With HSE06, we obtain for rhombohedral MoPbF6 in #166 (on the lattice of BaMoF6) a net magnetic moment μ of 0.25 μ_B/atom.